DFT results

rock-salt EuSe (Fm-3m) by BLYP (remark: the same as without the splitting, since it is a metal in BLYP) -> highest Γ phonon frequency (with NAC) 114 1/cm; vs experiment: zone-centre LO phonon = 182 cm⁻¹ (face centered cubic)
B1 barium monoselenide by BLYP -> highest Γ phonon frequency (with NAC) 159 1/cm, zone-center LO phonon frequency 159 1/cm; vs experiment: zone-centre LO phonon = 156 cm⁻¹
ZnCr2O4 (Fd-3m) by BLYP -> highest Γ phonon frequency (with NAC) 630 1/cm
PtSe2 (platinum(IV) selenide) (P-3m1, no. 164) by r2SCAN+D3 (remark: the same as without the splitting, since it is a metal in r²SCAN+D3) -> highest Γ phonon frequency (with NAC) 228 1/cm
rock-salt indium(II) telluride by revTPSS (remark: the same as without the splitting, since it is a metal in revTPSS) -> highest Γ phonon frequency (with NAC) 88.1 1/cm
MnWO4 (P2/c) by DFT-PBEsol -> highest Γ phonon frequency (with NAC) 784 1/cm
URu2Si2 (I4/mmm) by RPBE (remark: the same as without the splitting, since it is a metal in RPBE) -> highest Γ phonon frequency (with NAC) 426 1/cm
tetragonal spinel zinc manganese oxide by DFT (LDA) (remark: the same as without the splitting, since it is a metal in LDA) -> highest Γ phonon frequency (with NAC) 700 1/cm
cubic diamond (carbon) by DFT-r2SCAN -> highest Γ phonon frequency (with NAC) 1325 1/cm; vs experiment: zone-centre LO phonon = 39.9 THz (diamond, 300 K, degenerate TO/LO mode, Raman spectroscopy)
perovskite YTiO3 (Pnma) by DFT-PBEsol (remark: the same as without the splitting, since it is a metal in PBEsol) -> highest Γ phonon frequency (with NAC) 542 1/cm
spinel zinc thiochromite by DFT-r2SCAN (remark: with HSE06's ε∞) -> highest Γ phonon frequency (with NAC) 394 1/cm
bismuthinite (bismuth sulphide) (Pnma, no. 62) by r2SCAN+D3 -> highest Γ phonon frequency (with NAC) 306 1/cm
2H-tungsten(IV) selenide by PBEsol, harmonic, on the crystal relaxed again in that -> highest Γ phonon frequency (with NAC) 306 1/cm
FeSb2O4 (P4_2/mbc, no. 135) by HSE06+D3 (remark: D3 may have made this false) -> highest Γ phonon frequency (with NAC) 764 1/cm
griceite (lithium fluoride) by r2SCANh -> highest Γ phonon frequency (with NAC) 667 1/cm, zone-center LO phonon frequency 667 1/cm; vs experiment: zone-centre LO phonon = 662 cm⁻¹ (cubic)
ZnTe (zinc telluride) (F-43m, no. 216) by BLYP -> highest Γ phonon frequency (with NAC) 181 1/cm, zone-center LO phonon frequency 181 1/cm; vs experiment: zone-centre LO phonon = 202 cm⁻¹ (sphalerite)
zinc-blende ZnS (F-43m, no. 216) by PBE+D3 -> highest Γ phonon frequency (with NAC) 340 1/cm, zone-center LO phonon frequency 340 1/cm; vs experiment: zone-centre LO phonon = 352 cm⁻¹ (β)
diamond cubic elemental silicon (Fd-3m, no. 227) by revTPSS (remark: the same as without the splitting, since it has no polar mode) -> highest Γ phonon frequency (with NAC) 513 1/cm; vs experiment: zone-centre LO phonon = 519.2 cm⁻¹ (diamond)
perovskite potassium trifluorocuprate(II) (I4/mcm, no. 140) by revPBE+D3 -> highest Γ phonon frequency (with NAC) 468 1/cm
zinc-blende aluminium nitride by RPBE -> highest Γ phonon frequency (with NAC) 855 1/cm, zone-center LO phonon frequency 855 1/cm; vs experiment: zone-centre LO phonon = 897 cm⁻¹ (zincblende)
wurtzite beryllium monoxide by BLYP -> highest Γ phonon frequency (with NAC) 1061 1/cm; vs experiment: zone-centre LO phonon = 1085 cm⁻¹ (wurtzite, single crystal, A1)
mcconnellite (copper(I) chromite) by r2SCAN+rVV10 (remark: with HSE06's ε∞) -> highest Γ phonon frequency (with NAC) 778 1/cm
YbVO4 (I41/amd) by PBE+D3 (remark: the same as without the splitting, since it is a metal in PBE+D3) -> highest Γ phonon frequency (with NAC) 883 1/cm
scheelite-type lead molybdenum oxide by r2SCAN+rVV10 -> highest Γ phonon frequency (with NAC) 896 1/cm
CdO (Fm-3m) by PBE0 -> highest Γ phonon frequency (with NAC) 474 1/cm, zone-center LO phonon frequency 474 1/cm; vs experiment: zone-centre LO phonon = 527 cm⁻¹ (cubic)
spinel zinc gallium oxide by DFT-PBE -> highest Γ phonon frequency (with NAC) 660 1/cm
B2 caesium iodide by r2SCAN+rVV10 -> highest Γ phonon frequency (with NAC) 92.2 1/cm, zone-center LO phonon frequency 92.2 1/cm; vs experiment: zone-centre LO phonon = 85 cm⁻¹ (CsCl type, infrared reflectivity oscillator fit)
stannite copper zinc tin selenide by rVV10 (remark: the same as without the splitting, since it is a metal in rVV10) -> highest Γ phonon frequency (with NAC) 208 1/cm
HgCl (I4/mmm) by DFT-HSE06 -> highest Γ phonon frequency (with NAC) 301 1/cm
rock-salt NaCl by r2SCAN0 -> highest Γ phonon frequency (with NAC) 265 1/cm, zone-center LO phonon frequency 265 1/cm; vs experiment: zone-centre LO phonon = 260 cm⁻¹
V2GeC (P6_3/mmc, no. 194) by vdW-DF2 (remark: the same as without the splitting, since it is a metal in vdW-DF2) -> highest Γ phonon frequency (with NAC) 606 1/cm
Ba2CuTeO6 (C2/m, no. 12) by BLYP (remark: it relaxed far from the starting structure) -> highest Γ phonon frequency (with NAC) 621 1/cm